r²SCAN+rVV10 gives antipolar Pbca-ZrO2 with 6.25% of the host cations replaced by germanium and 6.25% by titanium (stress-free, Zr28Ge2Ti2O64 SQS supercell, one configuration) (remark: not checked against measurements) a computed band gap Eg (counting any defect levels) of 3.25 eV.

GGA-PBEsol predicts that rock salt-type ZnO:Co (16.7% of cations) (stress-free, Zn40Co8O48 SQS supercell, one configuration) (remark: not checked against measurements) has a unit-cell edge length a of 4.251 Å.

rev-vdW-DF2 predicts that Ni(dmap)2 adsorbed on Ni/Si-terminated NiSi(111) precovered with 10.4 O per nm² (1.54 nm² cell, dmap: 1-dimethylamino-2-propoxide) (remark: the surface itself rearranges; the layer rearranges into a lower form than its reference; an adsorbed state may be short-lived; the layer has a lower arrangement that the search missed; may include a further rebuilding of the surface) has a shortest Ni–Si bond length between adsorbate and surface of 2.43 Å, a shortest Ni_ads–Ni_surf distance of 2.67 Å, a shortest O–Si bond length between adsorbate and surface of 1.71 Å, a longest C-C bond length in the adsorbate of 1.53 Å, a maximum Ni-O bond length within the adsorbate of 2.08 Å and a maximum C-O bond length within the adsorbate of 1.45 Å.

r²SCAN predicts that a zirconium dopant on a silicon site (Zr_Si) in hexagonal pentatitanium trisilicide (Ti5Si3) (#193) (remark: not checked against measurements) has a Zr impurity formation energy, referenced to bulk Zr and bulk Si of 4.26 eV.